Calculated properties

With OFR2, we obtain for the Ti-Cu-Ag-Al compound TiCuAg3Al in No. 38 (remark: doubtful: it includes the strain energy of another functional's geometry) an energy of mixing from TiCu4Al and TiAg4Al in the Cmmm structure of 39.66 meV/atom.

Calculations on indium in No. 176 with hybrid DFT (HSE06) yield a density of states within about 0.4 eV of the Fermi level of 0.434 states/eV per atom.

Calculations on neutral antisite phosphorus on the gallium sublattice (site 2 of 3) in InGa3P3As in No. 160 (calculated in a cell of 32 atoms) with DFT (r2SCAN) yield a mean outward shift of the defect site's first shell of neighbours of -0.037 Å and a largest shift of a host atom of 0.126 Å.

Calculations on a (001) slab of Ag-Al compound AgAl in No. 11 (film thickness 19.9 Å) with DFT (PBEsol) yield a work function of 4.43 eV.

With hybrid DFT (HSE06), we obtain for W substituting for Ir in NbIr in P4/mmm (1 in 16) a density of states within about 0.4 eV of the Fermi level of 0.574 states/eV per atom.

With DFT (PBEsol), we obtain for EuTiO3Cl in C2/m a lattice constant a of 9.725 Å, a lattice constant b of 3.882 Å, a lattice constant c of 10.02 Å, a density of 5.195 g/cm³, a mean distance to the nearest neighbour of 2.103 Å and a β of the conventional cell of 106.7 °.

Calculations on a (11-20) slab of Fe-Ga compound Fe3Ga2 in No. 166 (film thickness 4.0 Å) with DFT (PBEsol) yield a density of states within about 0.2 eV of the Fermi level of 0.899 states/eV per atom, a spin polarisation near the Fermi level of -43.20 % and a largest spin moment on one atom of 2.570 μB.

With DFT (r2SCAN), we obtain for hydrogen replacing oxygen in β-beryllium oxide (sublattice concentration 1/32) a substitution energy of 9.29 eV.

Calculations on a (010) slab of Co-In compound CoIn2 in No. 70 (film thickness 7.0 Å) with DFT (r2SCAN) yield a density of states within about 0.2 eV of the Fermi level of 0.434 states/eV per atom, a spin polarisation near the Fermi level of -23.85 % and a largest spin moment on one atom of 1.675 μB.

Calculations on lead replacing gallium (site 2 of 2) in calcium gallium oxide (CaGa4O7) in No. 15 (sublattice concentration 1/8) with OFR2 (remark: doubtful: it includes the strain energy of another functional's geometry) yield a substitution energy of 3.51 eV.

With HISS, we obtain for a (10-11) slab of sodium thorium arsenide (Na2ThAs2) in No. 164 (film thickness 17.2 Å) an electron affinity of 4.14 eV.

Calculations on phosphorus replacing sulfur (site 2 of 4) in tin bismuth sulfide (SnBi4S7) in No. 164 (sublattice concentration 1/21) with r2SCAN+rVV10 yield a substitution energy of 1.65 eV.